Calculations on As substituting for S in a sheet of WS2 (4.17% As) with DFT (PBE) yield a height difference Δz between the highest and lowest atoms of 3.401 angstrom, a mean dopant–neighbour distance over the 3 closest atoms of 2.587 angstrom and a change in the in-plane area per atom of 0.120 %.

With DFT (PBEsol), we obtain for neutral V_S (site 1 of 4) in a sheet of Mo3S4Te2 (27-atom cell) a height difference Δz between the highest and lowest atoms of 3.581 angstrom, a mean outward relaxation of the nearest neighbours around the defect of -0.031 angstrom and a maximum atomic displacement in the host lattice of 0.086 angstrom.

With r2SCAN+rVV10, we obtain for a 2D form of β-H2NiO2 (1 layer) a height difference Δz between the highest and lowest atoms of 3.948 angstrom and an a of 3.091 angstrom.

Calculations on Co_Cr in a sheet of Cr2F3Cl3 (12.5% Co) with DFT (PBEsol) yield a height difference Δz between the highest and lowest atoms of 2.393 angstrom, a mean dopant–neighbour distance over the 3 closest atoms of 2.031 angstrom and a change in the in-plane area per atom of 0.281 %.

With DFT (PBEsol), we obtain for a (001) surface slab of SrH2 (strontium hydride) (about 14 Å thick, with Br for the outermost H) a height difference Δz between the highest and lowest atoms of 14.90 angstrom and a nearest-neighbour separation between a substitutional atom and the host film of 2.943 angstrom.

With DFT (PBEsol), we obtain for neutral V_Ge (next to 2 S and 1 Te) in a sheet of ordered GeS0.5Se0.25Te0.25 (32-atom cell) a height difference Δz between the highest and lowest atoms of 2.989 angstrom, a mean outward relaxation of the nearest neighbours around the defect of 0.280 angstrom and a maximum atomic displacement in the host lattice of 0.358 angstrom.

With r2SCAN meta-GGA, we obtain for neutral V_S (next to 1 Nb and 2 W) in a sheet of NbW2S6 (27-atom cell) a height difference Δz between the highest and lowest atoms of 3.175 angstrom, a mean outward relaxation of the nearest neighbours around the defect of 0.137 angstrom and a maximum atomic displacement in the host lattice of 0.422 angstrom.

Calculations on neutral V_Se (site 1 of 3) in a sheet of ordered GeS0.5Se1.5 (36-atom cell) with DFT (PBEsol) yield a height difference Δz between the highest and lowest atoms of 3.181 angstrom, a mean outward relaxation of the nearest neighbours around the defect of 0.281 angstrom and a maximum atomic displacement in the host lattice of 0.289 angstrom.

Calculations on a 2D form of Mg2H2O3 in P-3m1, no. 164 (1 layer) with r2SCAN+D3(BJ) yield a height difference Δz between the highest and lowest atoms of 6.414 angstrom and an a of 3.039 angstrom.

Calculations on P_C in a sheet of C (carbon) (5.56% P) with DFT (PBE) yield a height difference Δz between the highest and lowest atoms of 1.106 angstrom, a mean dopant–neighbour distance over the 3 closest atoms of 1.758 angstrom and a change in the in-plane area per atom of 2.472 %.

Calculations on a 2D form of ScHO2 in Cmc2_1, no. 36 (1 layer) with r2SCAN+D3(BJ) yield a height difference Δz between the highest and lowest atoms of 6.291 angstrom, an a of 3.266 angstrom and a b-axis lattice constant of 4.003 angstrom.

With DFT (PBE), we obtain for neutral V_P (site 1 of 3) in a sheet of SiP (silicon phosphide) (36-atom cell) a height difference Δz between the highest and lowest atoms of 4.796 angstrom, a mean outward relaxation of the nearest neighbours around the defect of -0.138 angstrom and a maximum atomic displacement in the host lattice of 0.366 angstrom.

With DFT (PBE), we obtain for a neutral S vacancy (site 3 of 3) in a sheet of Pt4SeS7 (36-atom cell) a height difference Δz between the highest and lowest atoms of 2.643 angstrom, a mean outward relaxation of the nearest neighbours around the defect of -0.022 angstrom and a maximum atomic displacement in the host lattice of 0.061 angstrom.

Calculations on Bi_Mo (next to 4 S and 2 Se) in a sheet of MoSSe (25% Bi) with r2SCAN meta-GGA yield a height difference Δz between the highest and lowest atoms of 3.355 angstrom, a mean dopant–neighbour distance over the 6 closest atoms of 2.723 angstrom and a change in the in-plane area per atom of 14.98 %.

Calculations on P_C (site 1 of 3) in a sheet of PbSi3C3Sn (16.7% P) with DFT (PBE) yield a height difference Δz between the highest and lowest atoms of 11.24 angstrom, a mean dopant–neighbour distance over the 4 closest atoms of 2.204 angstrom and a change in the in-plane area per atom of 4.557 %.

With DFT (PBEsol), we obtain for a (100) film of MnCoF4 (about 10 Å thick ({110} on the underlying tetragonal axes), with H for the outermost F) a height difference Δz between the highest and lowest atoms of 8.752 angstrom and a nearest-neighbour separation between a substitutional atom and the host film of 1.882 angstrom.